Task: estimate the r²SCAN+rVV10 result for Tl2NbI4Br2 (C2/m).
Answer: net magnetic moment μ 0.00 Bohr magnetons per atom

Task: estimate the HSE06 result for CsKMnCl4 (P21/m).
Answer: theoretical direct band gap 5.34 eV

Task: estimate the r2SCAN result for orthorhombic Ba4Ga3Ge (barium gallium germanide) (Pmm2, #25).
Answer: net magnetic moment μ 0.00 Bohr magnetons per atom

Task: estimate the r²SCAN+rVV10 result for monoclinic C14H14Cu2I2N4 (C2/c, #15).
Answer: Cu 3d orbital occupancy per atom 9.7, occupied Cu 3d band center relative to the valence band maximum -1.12 eV, C 2p orbital occupancy per atom 2.6, occupied C 2p band center relative to the valence band maximum -6.35 eV, N 2p orbital occupancy per atom 3.3 and occupied N 2p band center relative to the valence band maximum -5.60 eV

Task: estimate the r2SCAN result for MgZr2Pd2Zn2 (C2/m).
Answer: plasma frequency ωp 3.51 eV, root-mean-square Fermi velocity 3.75 ×10⁵ m/s, electrical resistivity times electron MFP 17.1 ×10⁻¹⁶ Ω m², min. plasma freq. 3.14 eV, ωp,max 3.69 eV and ρλ product along the best axis 15.8 ×10⁻¹⁶ Ω m²

Q: What does r2SCAN give for tetragonal Fe-Rh compound FeRh3 (I4/mmm, #139)?
A: The relative change in magnetic moment per unit volumetric strain, (dM/M)/(dV/V) is 0.68 and the bulk modulus under hydrostatic loading is 241 GPa.

Task: estimate the r²SCAN+rVV10 result for monoclinic NaLiHgTe2 (sodium lithium mercury telluride) (C2/m, #12).
Answer: Bader volume averaged over Na sites 10.9 Å^3, Bader volume averaged over Li sites 4.0 Å^3, Bader volume averaged over Hg sites 28.9 Å^3 and Bader volume averaged over Te sites 50.6 Å^3

Q: What does r2SCAN give for KSr2PuO5 (Immm)?
A: The volume per atom is 17.6 Å^3/atom.